Simulation summary

1. Al2Si2O7 [P-31m]: DFT (r2SCAN) volume 11.2 Å³ per atom
2. CsCu2S2 [I4/mmm]: DFT (r2SCAN) volume 21.6 Å³ per atom